DFT results

- alpha-quartz SiO$_2$, interstitial iron atom, defect charge +1, electron spin 3/2, point symmetry ~C2: HSE06 net spin on all the Fe atoms 2.91 electrons, net spin on all the O atoms 0.10 electrons, net spin on all the Si atoms -0.01 electrons
- HfZrO4 (Pc), Fe on Hf's site, polar orthorhombic phase, Hf and Zr in alternate (001) planes, charge +2, spin 2, about C1 symmetry: PBEsol on HSE06 geometries (remark: a lower, rearranged state exists; the ground state is unsure) net spin on all the Fe atoms 2.24 electrons, net spin on all the Hf atoms 0.00 electrons, net spin on all the O atoms 1.75 electrons, net spin on all the Zr atoms 0.01 electrons
- cubic In$_2$O$_3$, iron dopant on an indium site, charge state +1, S = 2, In site with 6 O neighbors at 2.19 Å on average, approximate C2 symmetry: HSE06 net spin on all the Fe atoms 3.77 electrons, net spin on all the In atoms 0.04 electrons, net spin on all the O atoms 0.19 electrons
- β-Si$_3$N$_4$ (P6$_3$/m, no. 176), iron dopant on a silicon site, -2 charge state, spin-2, near-Cs symmetry: PBEsol on HSE06 geometries net spin on all the Fe atoms 3.35 electrons, net spin on all the N atoms 0.53 electrons, net spin on all the Si atoms 0.13 electrons
- anatase TiO$_2$, iron dopant on a titanium site, net charge 0, electron spin 2, approximately tetragonal D$_{2d}$ symmetry: HSE06 net spin on all the Fe atoms 3.60 electrons, net spin on all the O atoms 0.31 electrons, net spin on all the Ti atoms 0.09 electrons
- Si, interstitial iron atom, q = +1, S = 3/2, approximately C_3v symmetry: r²SCAN on HSE06 geometries net spin on all the Fe atoms 2.56 electrons, net spin on all the Si atoms 0.44 electrons
- sinoite (Si$_2$N$_2$O), iron dopant on a silicon site, defect charge -1, electron spin 5/2, point symmetry ~C1: HSE06 net spin on all the Fe atoms 4.16 electrons, net spin on all the N atoms 0.55 electrons, net spin on all the O atoms 0.19 electrons, net spin on all the Si atoms 0.10 electrons
- GaN, iron dopant on a gallium site paired with a vacant nitrogen site, 0 charge state, spin-2, near-Cs symmetry: PBEsol on HSE06 geometries net spin on all the Fe atoms 3.44 electrons, net spin on all the Ga atoms 0.11 electrons, net spin on all the N atoms 0.46 electrons
- monoclinic HfO2 (P21/c), interstitial Fe, charge +1, spin 3/2, about Ci symmetry: r²SCAN on HSE06 geometries net spin on all the Fe atoms 2.89 electrons, net spin on all the Hf atoms -0.11 electrons, net spin on all the O atoms 0.22 electrons
- monoclinic ZrO$_2$, iron dopant on a zirconium site, q = +2, S = 3, approximate C1 symmetry: PBEsol on HSE06 geometries (remark: not a gapped ground state in this method) net spin on all the Fe atoms 3.20 electrons, net spin on all the O atoms 2.81 electrons, net spin on all the Zr atoms -0.01 electrons
- β-Ga2O3 (C2/m), Fe on Ga's site, charge 0, spin 5/2, on the Ga site with 6 O at a mean 2.00 Å, about Cs symmetry: DD-PBE0 on HSE06 geometries net spin on all the Fe atoms 4.32 electrons, net spin on all the Ga atoms 0.03 electrons, net spin on all the O atoms 0.64 electrons